First-principles data

TaMnCoAl (F-43m) by DFT-r2SCAN -> lattice constant a 5.900 Å, density 10.41 g/cm³, mean distance to the nearest neighbour 2.555 Å, shortest distance from Co to its first shell of neighbours 2.555 Å, longest distance from Co to its first shell of neighbours 2.555 Å
Na5Li3S4 (Pm) by r²SCAN+D3(BJ)-ATM (remark: doubtful: the cell and its end members may not have kept one structure) -> energy of mixing from Li2S and Na2S in the Pnma structure 3.575 meV/atom